First-principles data

Calculations on Cu₄Mo₃WO₁₄ in P1, #1 with PBEsol (remark: doubtful: the cell isn't fully relaxed) yield a bulk modulus of 61 GPa.
Calculations on a neutral oxygen monovacancy (V_O) in haydeeite (MgH₆Cu₃O₆Cl₂) (36-atom cell) with PBEsol yield a net spin moment of the cell of 4 μB and a largest spin moment on one atom of 0.632 μB.
Calculations on a lutetium substitutional on magnesium (Lu_Mg) (4-fold site) in magnesium boron nitride (Mg₃BN₃) in P4/mmm, #123 (1 in 12) with HSE06 (remark: doubtful: it includes the strain energy of another functional's geometry) yield a substitution energy of -0.84 eV.
With HSEsol, we obtain for a neutral germanium monovacancy (V_Ge) in Si₃C₂Ge in P4̄m2, #115 (48-atom cell) (remark: doubtful) a density of states within about 0.4 eV of the Fermi level of 0.136 states/eV per atom.
With MACE-MPA-0 (machine-learned potential), we obtain for the TiRuO₄(001) surface in P2₁/c, #14 (7.3 Å film) a surface energy of 1.11 J/m2.
Calculations on the (010) surface of In3Al2As4Sb in Imm2 (8.5 Å film) with r²SCAN yield an electron affinity of 3.93 eV.
Calculations on Mg₆CrS₈ in Fm3̄m, #225 with PBEsol+DMFT yield a largest lasting moment of a d shell in the paramagnet of 2.982 μB and a largest instantaneous moment of a d shell of 3.235 μB.
Calculations on Cd₅HgS₃Se₃ in Cm, #8 with PBEsol yield a mean electron effective mass of 0.05 m_e.
Calculations on YZn6Ga2 in P4/mmm with PBEsol yield a density of states within about 0.4 eV of the Fermi level of 0.250 states/eV per atom.
Calculations on La₃NPSb in P2₁/m, #11 with r²SCAN (remark: doubtful: the gap is so narrow that the bands may be crossed or inverted) yield a calculated band gap of 0.07 eV.
With MACE-MPA-0 (machine-learned potential), we obtain for a sodium substitutional on iron (Na_Fe) in FePt₃ in P4/mmm, #123 (1 in 8) a substitution energy of 0.43 eV.
Calculations on NiIn5 in I4/mcm with r²SCAN yield a density of states within about 0.4 eV of the Fermi level of 0.315 states/eV per atom.
With HSE06+D3(BJ), we obtain for Sb₆S₂Se₃Te₄ in P1, #1 a calculated widest gap near the Fermi level of 0.268 eV and a calculated gap between filled and empty levels of 0.268 eV.
With rev-vdW-DF2, we obtain for a calcium substitutional on magnesium (Ca_Mg) in magnesium peroxide (MgO₂) in Pa3̄, #205 (1 in 16) (remark: doubtful: it includes the strain energy of another functional's geometry) a substitution energy of -0.28 eV.
Calculations on the (111) surface of Ni3Sb in Pm-3m (8.5 Å film) with LDA (remark: doubtful: it includes the strain energy of another functional's geometry) yield a surface energy of 1.52 J/m2.
Calculations on the CoAl₆Ge₂(101̄0) surface in P6̄2m, #189 (17.2 Å film) with HISS yield a calculated band gap of 0.00 eV.
Calculations on HfZr₂AuN in P4/mmm, #123 with PET-OMat-S (machine-learned potential) yield a shear modulus (Hill average) of 67.73 GPa, a Young's modulus (Hill average) of 178.6 GPa, an energy of mixing from Hf3AuN and Zr3AuN in the Pm-3m structure of -1.978 meV/atom, a Poisson's ratio (Hill average) of 0.319, a longitudinal speed of sound in a polycrystal of 4.840 km/s and a transverse speed of sound in a polycrystal of 2.498 km/s.
With HSE06+D3(BJ), we obtain for an antimony substitutional on tin (Sb_Sn) in HfSnS₄ in C2/m, #12 (1 in 6) a calculated widest gap near the Fermi level of 0.593 eV and a calculated gap between filled and empty levels of 0.000 eV.
With GFN1-xTB (tight binding), we obtain for a neutral silicon monovacancy (V_Si) (site 1 of 4) in SnGe₁₁Si₄ in P1, #1 (32-atom cell) a calculated gap between filled and empty levels of 0.000 eV.
Calculations on an isolated sheet of GeGaSbSe in P3m1, #156 (1 layer) with MS1 yield an ionization energy of 4.88 eV.
With PBEsol, we obtain for the WHg₂TlF₆(010) surface in Immm, #71 (7.8 Å film) a density of states within about 0.2 eV of the Fermi level of 1.534 states/eV per atom.
With r²SCAN, we obtain for Hf2Zr2Ir2CoNi in P-4m2 a density of 12.70 g/cm³, a mean distance to the nearest neighbour of 2.805 Å, a mean distance from Co to its 8 nearest neighbours of 2.812 Å and a mean distance from Ni to its 8 nearest neighbours of 2.802 Å.
Calculations on Zn₅In₂Se₈ in I4̄m2, #119 with HSE06 yield a volume of 25.2 Å³/atom.
With PBEsol, we obtain for CaRhGa3 in I4mm an elastic constant C33 of 131.8 GPa, an elastic constant C44 of 26.59 GPa, a Poisson's ratio (Hill average) of 0.360, a longitudinal speed of sound in a polycrystal of 4.212 km/s, a transverse speed of sound in a polycrystal of 1.972 km/s and an elastic Debye temperature of 248.7 K.